First-principles data

[revTPSS] ZrScAu2 [P4mm, No. 99] (remark: doubtful: it includes the strain energy of another functional's geometry): ΔE_mix vs. P4/nmm ZrAu and P4/nmm ScAu = 33.56 meV per atom
[DFT-HSE06] Nb3IrRu2 [P4/mmm, No. 123]: calculated band gap Eg = 0.00 eV
[DFT-HSE06] AlIn3Ga2As2P4 [C2, No. 5]: mean interatomic distance between indium and its 4 nearest neighbouring atoms = 2.571 Å, mean interatomic distance between aluminum and its 4 nearest neighbouring atoms = 2.418 Å
[MS1] NaKTl2Br4 [Cmmm, No. 65]: cell volume per atom = 35.5 Å³/atom
[DFT-r2SCAN] Pt2CdAl [P4/mmm]: electron-phonon resistivity at 300 K = 5.4 μΩ·cm
[GFN1-xTB (tight binding)] Ge3C [P-4m2, No. 115]: VRH shear modulus G = 46.70 GPa, VRH-averaged elastic modulus E = 120.5 GPa, C11 = 163.2 GPa, C12 = 57.40 GPa, C13 = 66.84 GPa, C33 = 151.9 GPa
[DFT-r2SCAN] lead dioxide [C2/m, No. 12], at 3 gigapascals (remark: doubtful: the gap is so narrow that the bands may be crossed or inverted): calculated band gap Eg = 0.10 eV; vs observed: PbO2 (β, P42/mnm) at ambient pressure: optical gap = 1.7 eV
[BEEF-vdW] Ti4C2AsSe [P-6m2]: density of electronic states g(E) within roughly 0.2 eV on either side of the Fermi level = 0.489 states/eV per atom